Within DFT-PBEsol, MgSc2CSb in P4/mmm is found to have a resistivity times mean free path, ρλ (in the basal plane) of 21.11 10⁻¹⁶ Ω m², a resistivity times mean free path, ρλ (along c) of 16.55 10⁻¹⁶ Ω m², a Poisson's ratio (Hill average) of 0.196, a longitudinal speed of sound in a polycrystal of 6.509 km/s, a transverse speed of sound in a polycrystal of 4.001 km/s and an elastic Debye temperature of 505.3 K.